DFT results

Ca$_3$Ta$_2$O$_3$Se$_4$ (P6$_3$) was studied in SevenNet-l3i5 (machine-learned potential), where its lowest optical phonon at the zone centre (negative if imaginary) equals -29.48 cm⁻¹.